DFT results

When LiScAuGa (No. 216) is calculated with DFT-r2SCAN, the directionally averaged hole effective mass (harmonic mean) is 0.350 m_0.
When CuSiAsS (No. 160) is calculated with DFT-r2SCAN, the directionally averaged hole effective mass (harmonic mean) is 0.381 m_0, the Voigt–Reuss–Hill shear modulus is 43.53 GPa, the VRH Young's modulus is 111.5 GPa, the C11 is 155.2 GPa and the C12 is 57.91 GPa.
When CuC2N3 (No. 63) is calculated with TASK (remark: doubtful), the directionally averaged hole effective mass (harmonic mean) is 1.015 m_0.
We ran DFT-r2SCAN on LaSc2In2N5 (No. 12) (remark: doubtful) and found that its directionally averaged hole effective mass (harmonic mean) is 0.646 m_0.